DFT results

## ZnHgTe2 (R3m), (11-20) surface, 9.0 Å film
PBE results
VBM depth below vacuum: 5.13 eV

## NaC(110) surface (I41/acd, no. 142), 7.1 Å thick layer
LAK results
remark: doubtful: it includes the strain energy of another functional's geometry
specific surface energy: 0.54 J/m2

## Ta2O5 (Cmmm, no. 65), Ta-site Ti, doped at 1 in 12, biaxially strained by +0.8% in the (001) plane
PET-MAD-S 1.6 (machine-learned potential) results
ΔE_sub: 1.37 eV

## ordered Ge0.25Si0.75O2 (C2, no. 5), neutral Si vacancy (site 2 of 2), 24-atom simulation cell, with respect to the elemental phases
PBE results
remark: doubtful: it includes the strain energy of another functional's geometry
defect formation enthalpy ΔHf: 14.42 eV

## InGa2Sb3 (Imm2)
PBE+D3(BJ) results
remark: doubtful: it includes the strain energy of another functional's geometry
ΔHf: -0.07 eV atom⁻¹

## CoFeTa9S6 (P-6, no. 174)
revPBE results
remark: doubtful
mean atomic volume: 18.3 Å³/atom

## In3AlN4 (P3m1), (11-20) surface, 5.1 Å film
HSE06@PBE results
VBM depth below vacuum: 5.94 eV

## RuZrP (P31m, no. 157), neutral P-on-Ru antisite, 27-atom supercell
r2SCAN results
DOS near EF (about ±0.4 eV): 0.443 states/eV per atom

## MoW2C3 (P-6m2, no. 187)
r2SCAN results
DOS near EF (about ±0.4 eV): 0.164 states/eV per atom

## ordered Cd0.5Zn0.5Te(010) surface (Cm, no. 8), 6.6 Å thick layer
HSE06@PBE results
remark: doubtful: the k-points may have missed a band edge, or a crossing of bands
E_vac − E_CBM: 3.36 eV

## Cs2AgGaCl6 (P-3m1)
MACE-MPA-0 (machine-learned potential) results
C44: 1.63 GPa
isotropic Poisson ratio (VRH): 0.344

## HfSr2O4 (Pbam, no. 55), Sr-site Ca, on 1 of 8 sublattice sites
LDA results
remark: doubtful: it includes the strain energy of another functional's geometry
ΔE_sub: -0.26 eV

## ReVMo2S8 (Pmm2, no. 25), neutral Mo-on-S antisite (next to 2 Mo and 1 Re), 24-atom supercell
optB88-vdW results
DOS near EF (about ±0.4 eV): 0.326 states/eV per atom

## AgLiF2(10-10) surface (R-3m, no. 166), 3.4 Å thick layer
PBEsol results
workfunction: 4.91 eV

## cristobalite-type BPO4, P-site As, on 1 of 5 sublattice sites
PW91 results
remark: doubtful: it includes the strain energy of another functional's geometry
ΔE_sub: 4.28 eV

## TaMoGe2Si2, (100) film, about 8 Å thick (on the ordered crystal's own axes), with Ti for the outermost Ge
PBEsol results
avg. NN distance rNN: 2.612 Å
vertical height h between the lowest and highest atoms: 6.812 Å
substituent–host nearest-neighbor distance in the film: 2.587 Å